Computed values

[r2SCAN+U+rVV10] MnCrI4 (P21212): formation energy per atom = -0.7 eV/atom
[r²SCAN] AcPd₂As₂ (I4/mmm): volumetric mass density = 9.53 g/cc, decomposition energy ΔEd (compound minus competing phases) = 36 meV atom⁻¹, energy of cohesion = 4.46 eV/atom, electronic density of states at the Fermi level N(EF) = 0.30 per eV per atom
[r²SCAN] U2BN2 (Cmcm): volumetric mass density = 13.21 g/cc, energy of cohesion = 6.65 eV/atom, electronic density of states at the Fermi level N(EF) = 0.69 per eV per atom
[r2SCAN with independent particles and HSE06's gap] RbBF4 (I41/amd), gap: HSE06, wavelength: 280, thickness: 500: ε∞ (IPA) = 1.87
[r2SCAN+rVV10] Si₃O₄(OH)₄ (C2): theoretical bandgap = 6.2 eV
[HSE] Sr₂NbMoO₆ (I4/m): theoretical smallest direct band-gap energy Eg,dir = 1.72 eV, volumetric mass density = 5.92 g/cc
[r²SCAN] Sr₂GdRuO₆ (I4/m): maximum local moment m_max = 6.80 μ_B, magnetization = 0.00 T
[r²SCAN] Na2AuP (Cmcm): volumetric mass density = 5.33 g/cc, decomposition energy ΔEd (compound minus competing phases) = -92 meV atom⁻¹, energy of cohesion = 2.81 eV/atom